DFT results

Within WC, MnWIr6 (space group P-6m2) (remark: not the ground state; doubtful: it includes the strain energy of another functional's geometry) is found to have a ΔE_mix vs. P63/mmc WIr3 and P63/mmc MnIr3 of -0.733 meV atom⁻¹.